Calculated properties

HSE06 on r²SCAN+rVV10 geometries run on bilayer of SnSSe (S-Sn-Se from the bottom) on SnSSe (Se-Sn-S from the bottom) in AcB CaB stacking, sites labeled bottom to top, uppercase for anions and lowercase for cations (remark: not checked against measurements) finished: mean electrostatic potential at the upper layer's atoms minus the lower's = -14.2 mV